Calculations on the RbYS2(10-14)/CsS(011) heterojunction with r2SCAN+rVV10 with HSE06 band edges yield a VBO (RbYS2 − CsS) of -1.08 eV and a CBO (RbYS2 − CsS) of -0.560 eV. Calculations on monolayer GaSe on a W(111) electrode with r2SCAN+rVV10 (remark: the sheet didn't stay whole) yield a work of separation without relaxation of 3.81 J/m², an equilibrium interlayer distance deq of 1.81 Å, a WF of the contact of 4.24 eV and a sheet-induced vacuum level shift of 0.737 eV. With HSE06 + spin-orbit coupling, we obtain for Al0.5625Ga0.4375Sb/InAs on InAs0.9375Sb0.0625(001) a CBO (InAs − Al0.5625Ga0.4375Sb) of -1.33 eV, a VBO (Al0.5625Ga0.4375Sb − InAs) of 0.351 eV, a theoretical Eg(Al0.5625Ga0.4375Sb) of 1.23 eV and a theoretical Eg(InAs) of 0.254 eV. With r2SCAN+rVV10, we obtain for CoSi2(111)/CaCO3(0001) (remark: this method failed a lab check: work of separation) an ideal work of separation of 0.582 J/m². With r2SCAN+rVV10, we obtain for Ta(100)/AlInN2(010) [wurtzite (10-10)] a shortest nearest-neighbor distance across the interface of 2.02 Å and an interfacial dipole of 0.237 eV. Calculations on a Bi3Ta gate electrode on a-ZrO2 with r2SCAN (remark: a learned potential made the glass) yield a work function of the metal surface exposed by separating the interface of 4.05 eV and an ideal work of separation with unrelaxed surfaces of 0.498 J/m². Calculations on P2/c InNbO4(11-1) on Pnnm CaBr2(100) with r2SCAN+rVV10 yield an ideal work of separation of 0.474 J/m², a shortest nearest-neighbor distance across the interface of 2.31 Å and an interfacial dipole of -1.10 eV. Calculations on P63/mmc Mg(0001) on I4/mmm ZrH2(101) with r2SCAN+rVV10 yield an ideal work of separation of 1.43 J/m², a shortest nearest-neighbor distance across the interface of 2.10 Å and a contact potential difference V_CPD of 0.0231 eV. With r2SCAN+rVV10, we obtain for MoP(10-11)/β-MoTe2(001) an ideal work of separation of 1.20 J/m², a shortest nearest-neighbor distance across the interface of 2.64 Å and a contact potential difference V_CPD of -0.521 eV. With r2SCAN, we obtain for Zr5Ti3N8 (R-3m) a net spin moment of 0.00 Bohr magnetons per atom. With r2SCAN+rVV10 with HSE06 band edges, we obtain for P42/nmc Nb4O5(100) on Fd-3m C(111) (remark: this method failed a lab check: a barrier's change between two metals on one substrate) a Schottky barrier height for electrons of 3.97 eV and a Schottky barrier height for holes of 1.34 eV. Calculations on Cu(111) on Si-ended Ti3SiC2(0001) (312 MAX structure) with r2SCAN+rVV10 yield an ideal work of separation of 3.37 J/m², a work of adhesion (capped at twice the metal surface energy) of 3.37 J/m², a θc of 35.0 deg and an interlayer distance at the interface of 1.93 Å. With r2SCAN+rVV10 with HSE06 band edges, we obtain for monolayer α-In2Se3 (tetrahedral In down) on a Re(0001) electrode (remark: the sheet didn't stay whole; this method failed a lab check: a barrier's change between two contacts, against spectra) a Schottky barrier height for electrons of -0.0140 eV and a Schottky barrier height for holes of 1.55 eV. Calculations on Ir3Ge7(110)/Mg2PN3(100) with r2SCAN+rVV10 yield a shortest nearest-neighbor distance across the interface of 2.04 Å and an interfacial dipole of 2.55 eV. With r2SCAN+rVV10, we obtain for I4/mmm Bi2O2Te(112) on P42/mnm TiO2(101), fit 2 an ideal work of separation of 0.438 J/m², a shortest nearest-neighbor distance across the interface of 2.43 Å and an interfacial dipole of -0.283 eV. Calculations on Sc2C (P-3m1) with r2SCAN yield a theoretical density of 3.13 g/cm³, an energy relative to competing phases of 26 meV atom⁻¹, a cohesive energy per atom of 5.78 eV per atom and a density of states at the Fermi energy of 0.44 per eV per atom.